Calculations on H2O on Mo(321) with rev-vdW-DF2 (remark: this method missed its lab check) yield an E_ad (negative = bound) of -0.85 eV. With RPBE-D3//r²SCAN+rVV10, we obtain for α-cristobalite SiO2(101) with 4.9 Si-CH3 per nm² and adsorbed HfCl4 (molecular adsorption, coverage 0.61 nm⁻²) (remark: not checked against measurements) an energy of adsorption, negative when adsorption is favorable of -0.36 eV. Calculations on Ni(Me-amd)2 adsorbed on Al/Ni-terminated NiAl(110) precovered with 4.9 CN per nm² (1.64 nm² cell, Me-amd: N,N'-dimethylacetamidinate) with rev-vdW-DF2 (remark: this method missed its lab check on clean surfaces) yield an E_ad (negative = bound) of -3.14 eV. With RPBE//rev-vdW-DF2, we obtain for CH2NH adsorbate on NiSi2(111), Si-terminated (remark: the same calculation in rev-vdW-DF2 missed its lab check) an E_ad (negative = bound) of -0.80 eV and an E_form (ref. CH4(g), NH3(g), H2(g)) of 1.66 eV.